First-principles data

r2SCAN meta-GGA gives Pd6InSb [P-6m2, #187] a density of states within about 0.4 eV of the Fermi level of 0.409 states/eV per atom, a shear modulus (Hill average) of 41.42 GPa, a Young's modulus (Hill average) of 114.5 GPa, an elastic constant C11 of 238.8 GPa, an elastic constant C12 of 128.8 GPa and an elastic constant C13 of 118.7 GPa. HISS predicts that Mg14NiSn [Amm2, #38] has a density of states within about 0.4 eV of the Fermi level of 0.315 states/eV per atom. HSE06 hybrid DFT predicts that YRhGa [Pnma, #62] has a density of states within about 0.4 eV of the Fermi level of 0.480 states/eV per atom. OFR2 gives neutral Pd_{Al} (4-fold site) in La2Pd4InAl3 [C222, #21] (supercell of 30 atoms) a density of states within about 0.4 eV of the Fermi level of 0.660 states/eV per atom.